Simulation summary

- Pt7Pb (space group Fm-3m), +1% biaxial strain in the (110) plane: r2SCAN strain energy per atom 2.203 meV per atom, avg. in-plane stress (+ = tension) 2.381 GPa
- 21H-SiC (space group P3m1), -1.5% biaxial strain in the (0001) plane: PBEsol strain energy per atom 8.945 meV per atom, avg. in-plane stress (+ = tension) -9.508 GPa
- zinc gallium selenide Zn<sub>3</sub>Ga<sub>2</sub>Se<sub>6</sub> (space group #146), (10-10)-plane biaxial strain: +2%, cell clamped out of plane: PET-MAD-S 1.6 (machine-learned potential) strain energy per atom 6.239 meV per atom, avg. in-plane stress (+ = tension) 2.003 GPa
- güggenite (MgCu<sub>2</sub>O<sub>3</sub>), uniaxial strain ε = -1% along [100]: PBEsol strain energy per atom 0.959 meV per atom, uniaxial stress σ (positive in tension) -2.851 GPa
- Ag<sub>2</sub>SnS<sub>2</sub>Te (space group #36), uniaxial ε_[100] = +1.5%, ε<sub>⊥</sub> = 0: MACE-MPA-0 (machine-learned potential) strain energy per atom 1.105 meV per atom, uniaxial stress σ (positive in tension) 0.848 GPa
- InAlO3 (space group R3c), -3% biaxial strain in the (10-10) plane, other dimensions held: MACE-MPA-0+D3(BJ) (machine-learned potential) strain energy per atom 23.78 meV per atom, avg. in-plane stress (+ = tension) -13.10 GPa
- V3Fe4 (space group I4/mmm), +2% biaxial strain in the (001) plane, other dimensions held: PET-OMat-S (machine-learned potential) strain energy per atom 11.99 meV per atom, avg. in-plane stress (+ = tension) 7.734 GPa
- strontium silver tin sulfide SrAg<sub>2</sub>SnS<sub>4</sub> (space group #23), uniaxial strain ε = -2.4% along [010]: PET-OMAD-S+D3(BJ) (machine-learned potential) strain energy per atom 1.516 meV per atom, uniaxial stress σ (positive in tension) -0.932 GPa
- PbTi3O7 (space group P21/m), -1% uniaxial strain along [100]: PET-MAD-S 1.6 (machine-learned potential) strain energy per atom 0.645 meV per atom, uniaxial stress σ (positive in tension) -1.707 GPa
- C<sub>20</sub>H<sub>16</sub>Br<sub>2</sub> (space group #2), biaxial ε<sub>∥</sub> = -0.8%, (001) plane: rVV10 strain energy per atom 0.094 meV per atom, avg. in-plane stress (+ = tension) -0.196 GPa
- Ti-Ag compound Ti<sub>2</sub>Ag<sub>5</sub> (space group #139), uniaxial strain ε = -0.75% along [100]: EAM (force field) strain energy per atom 0.279 meV per atom, uniaxial stress σ (positive in tension) -0.654 GPa
- Ta-Mo compound Ta<sub>2</sub>Mo<sub>5</sub> (space group #166), (10-10)-plane biaxial strain: +2%, cell clamped out of plane: EAM (force field) strain energy per atom 21.10 meV per atom, avg. in-plane stress (+ = tension) 9.983 GPa
- hexagonal SrNiO3 (space group P63/mmc), +3% uniaxial strain along [1-100]: r2SCAN+rVV10 strain energy per atom 5.471 meV per atom, uniaxial stress σ (positive in tension) 4.881 GPa
- lanthanum yttrium aluminum oxide La<sub>4</sub>Y<sub>3</sub>AlO<sub>12</sub> (space group #2), biaxial ε<sub>∥</sub> = -1.2%, (100) plane: r2SCAN strain energy per atom 3.166 meV per atom, avg. in-plane stress (+ = tension) -2.778 GPa
- zircon-type ScVO4 (space group I41/amd), +3% biaxial strain in the (001) plane, other dimensions held: r2SCAN strain energy per atom 20.13 meV per atom, avg. in-plane stress (+ = tension) 8.694 GPa
- Pd-Au-Cu compound PdAuCu<sub>3</sub> (space group #15), shear strain of +3% between the [010] and [100] directions: EAM (force field) strain energy per atom 1.635 meV per atom, shearing stress (τ) 1.292 GPa